| compound | symmetry | case | theory | remark | result |
|---|---|---|---|---|---|
| InScSi₂O₇ | Imma | -1% biaxial strain parallel to (001) | HSE12s | - | calculated direct gap Eg,dir 5.681 eV |
| BiNi₄Ag₄ | I4/mmm | - | r2SCAN | - | total magnetic moment per atom 0.25 μ_B/atom |
| Nb5Si3 | I4/mcm | -3.6% biaxial strain in the (110) plane, other dimensions held | HSE06 | - | mean density of states in a window of roughly ±0.4 eV centred on EF 0.311 states/eV per atom |
| MnAl2B2 | P4/mbm | - | r2SCAN | - | calculated density 4.318 g/cm3; average nearest-neighbor distance 2.060 Å; lattice parameter along the a axis 5.540 Å; unit-cell edge length c 3.271 Å; mean distance d_avg of the 4 nearest atoms from the Mn site 2.244 Å |
| Au2ZnSiS3Te | Cm | - | PBEsol | - | mean distance d_avg of the 6 nearest atoms from the Zn site 2.678 Å |
| Ga₂ScBaO₆ | R-3 | - | r2SCAN | - | average volume per atom 15.0 Å³ per atom |
| IrSnTe4 | C2/m | - | r2SCAN | - | lattice parameter along the a axis 13.39 Å; length of lattice vector b 4.094 Å; unit-cell edge length c 7.236 Å; calculated density 7.938 g/cm3; average nearest-neighbor distance 2.721 Å |
| TaCu8 | I4/mmm | on the lattice of TaCo8 | MS-PBEl | - | mean density of states in a window of roughly ±0.2 eV centred on EF 0.526 states/eV per atom |
| Cr₃N₂ | R-3c | - | SevenNet-0 (machine-learned potential) | - | GH 61.58 GPa; VRH-averaged elastic modulus E 170.2 GPa; elastic stiffness constant C11 317.2 GPa; elastic stiffness constant C12 203.6 GPa; elastic stiffness constant C13 201.6 GPa; elastic stiffness constant C33 313.6 GPa |
| Ga₂In₂BAs₅ | Cm | [100] axis strained uniaxially by +2% | HSE06 | - | longest In bond length in the first coordination shell 2.669 Å; mean transverse normal strain -0.316 % |
| HfSb | Fm-3m | - | BEEF-vdW | doubtful: it includes the strain energy of another functional's geometry | total-energy difference E − E_P63/mmc 124.7 meV/atom |
| Al₄Ni₃Ru₂W | P4mm | [110] axis strained uniaxially by +2% | PET-OMat-S (machine-learned potential) | - | elastic strain energy 3.441 meV/atom; uniaxial stress (+ tensile, − compressive) 4.348 GPa |
| Sn4Ge3Si3 | Imm2 | -1.5% biaxial strain in the (001) plane | r2SCAN | - | longest Si bond length in the first coordination shell 2.578 Å; strain perpendicular to the (001) plane 1.215 % |
| Zn₆HgCdTe₈ | Cm | [010] axis strained uniaxially by -3% | PBEsol | - | average volume per atom 29.1 Å³ per atom |
| Mn₃HgSe₃Te | P3m1 | - | HISS | not the ground state | calculated Eg 1.24 eV |
| AgNCO | Cm | - | TASK | - | average electron effective mass 1.02 m₀ |